Simulation summary

r²SCAN+rVV10 gives the etch step (*Ge)SiF3 + F(g) → *Ge• + SiF4(g) (F• breaking the last Si-Ge back bond, from the Si side; once the site has reacted with 2 F2; Ge in place of three of the site's Si neighbours) on Si(100)-(2×1) slab fully F-capped at the dimers, one F per dimer atom (1.18 nm² surface cell) a zero-point contribution to the reaction energy with reactants and products both at infinite separation of 0.05 eV.
r²SCAN+rVV10 gives the reaction Cl* + H* → HCl(g) (recombinative desorption) at two neighbouring rebonded atoms at a step's foot (Si-Cl and Ge-H) on otherwise Cl-terminated Si(001)-(2×1) with rebonded SB steps (4.73 nm² surface cell) a zero-point energy correction to the reaction energy to the separated products of -0.07 eV.